First-principles data

rev-vdW-DF2 gives Ti(CH3)2Cp adsorbed on Si-terminated C54-TiSi2(111) (remark: some starts fell apart, so it may be short-lived) a shortest Ti–Si bond length between adsorbate and surface of 2.75 angstrom, a minimum Ti-Ti bond length between adsorbate and surface of 2.85 angstrom, a shortest C–Si bond length between adsorbate and surface of 1.97 angstrom, a longest Ti-C bond length in the adsorbate of 2.54 angstrom, a Ti–H bond distance in the adsorbate of 2.06 angstrom and a d(C–C) in the adsorbate of 1.42 angstrom.